First-principles data

When the F–F complex, with each F sitting off-centre in its own Al vacancy, in Al (Fm-3m, No. 225) (108-site supercell, 2.27 Å apart, on lattice sites 2.82 Å apart, sharing no host neighbours, each F beside 2 Al) is calculated with r²SCAN, the change in the relaxation volume on pairing is 0.9 Å³, the largest displacement of a host atom is 0.15 Å, the Bader charge of F is -0.97 e, the shortest F-Al distance is 1.79 Å and the displacement of F off the lattice site is 1.81 Å.

When NiBi3 (Pnma, No. 62) (r2SCAN-relaxed structure, b < a < c) is calculated with LAK + Boltzmann transport with a constant relaxation time (remark: the same calculation in r2SCAN missed its lab check on Hall coefficients for a constant mean free path; without dispersion, so weakly bound layers or chains may lie too far apart; a component's sign depends on the scattering that is assumed; so anisotropic that a polycrystal's value can lie far from the mean), the ordinary weak-field Hall coefficient at 295 K (negative if electron-like) (field along a) is 2.51 ×10⁻¹⁰ m³/C, the ordinary weak-field Hall coefficient at 295 K (negative if electron-like) (field along b) is -2.52 ×10⁻¹⁰ m³/C, the ordinary weak-field Hall coefficient at 295 K (negative if electron-like) (field along c) is 3.34 ×10⁻¹⁰ m³/C and the ordinary weak-field Hall coefficient at 295 K (negative if electron-like) (averaged over directions) is 1.11 ×10⁻¹⁰ m³/C.

When atomic Si adsorbed on Ni/Si-terminated NiSi(111) is calculated with RPBE//rev-vdW-DF2 (remark: the same calculation in rev-vdW-DF2 missed its lab check), the formation energy (against SiH4(g) and H2(g)) is -0.48 eV.

We ran r2SCAN on r2SCAN+rVV10 geometries on a surface Si atom (bonded to 3 O, and to Cl of the adsorbate; 1.5 Å below the adsorbate-free surface's top heavy atom) beside reacted ZrCl4 (split into Cl3Zr (on O) and Cl (on Si)) on amorphous SiO2 after drying, with 1.4 free OH/nm² and exposed, strained Si centers (0.69 nm⁻² coverage) (remark: one small patch, and a learned potential made the glass; the surface is metastable, as it has a lower form; other products may be lower) and found that its Bader charge of Si (ground state) is 3.17 e and its Bader charge of Si (with the core hole, counting its charge) is 3.24 e.

We ran r2SCAN+rVV10 on a free-standing (-201) film of 6 cation layers cut from β (C2/m) Ga2O3 (indexed on a 12.2 × 3.0 × 5.8 Å cell, at -2% biaxial strain, bare) (remark: the same calculation in HSE06 missed its lab check; the k-mesh can miss a band edge) and found that its ionisation energy (from the bulk band edge, mean of both faces) is 8.38 eV.

We ran HSE06 on Sn-site Co in cassiterite (SnO2) (remark: less sure for a partly filled d or f shell; the host's gap may be too narrow; this method missed its lab check) and found that its transition level above valence band (0/-1) is 1.06 eV and its transition level below conduction band (0/-1) is 1.80 eV.

When the gas-phase dissociation nPrSH → CH2CH2SH + CH3 (parent molecule: 1-propanethiol) is calculated with r2SCAN-D4//ωB97X-D3(BJ) (remark: not checked against measurements), the bond dissociation energy at 0 K is 3.35 eV.

When interstitial Ta in beta-Si3N4 (P63/m) (charge +2, spin 3/2, about S6 symmetry, nucleus: Si with 4 N at 1.72 to 1.79 Å, 3.47 Å from the atom with the most spin, mean of 6 alike) is calculated with r2SCAN on HSE06 geometries, the net spin on the atom (in its Voronoi cell) is 0.008 electrons.

When Si-site Ni in 4H-SiC (at the h site of Si, total magnetic moment 2 μ_B for q = 0 and 3 μ_B for q = -1) is calculated with HISS (remark: from an extrapolated curve; such barriers missed their lab check, and real ones can be far lower), the classical capture barrier from the configuration-coordinate curves (hole capture at charge -1) is 0.47 eV.

When an O monovacancy in α-Al2O3 (R-3c, No. 167) (spin state with total moment 1 μB for defect charge -1 and 0 μB for defect charge -2) is calculated with DD-r2SCAN (remark: one charge is never the lowest (negative U); a lower electronic state was found; such values missed their lab check), the vertical photoionization energy (electron release from charge -2) is 2.64 eV and the vertical emission energy if radiative (hole capture at charge -2) is 7.51 eV.

We ran scalar-relativistic PBE0 on the In–I pair (neutral atoms, isolated) (lowest-energy state found, with respect to the isolated atoms) (remark: not checked against measurements) and found that its interaction energy (0.35 Å apart) is 9481.0 eV, its interaction energy (0.4 Å apart) is 6621.7 eV, its interaction energy (0.45 Å apart) is 4808.0 eV, its interaction energy (0.5 Å apart) is 3566.3 eV, its interaction energy (0.6 Å apart) is 2019.9 eV and its interaction energy (0.7 Å apart) is 1183.4 eV.

When an MFM capacitor at V = 0 (film: Pca21 Hf0.5Zr0.5O2 (001), both electrodes: TiN (111) with Ti termination) (8 cation planes thick, ordered alloy, rock-salt TiN strained to fit the film, abrupt single-domain model, polarization counted from cubic fluorite, with 1 O removed for each outermost cation at its top interface, polarized away from the top interface) is calculated with TASK on r2SCAN+rVV10 geometries (remark: not checked against measurements; the film became distorted at an interface), the out-of-plane electric field in the film (negative if it opposes the polarization) is -4.0 MV/cm.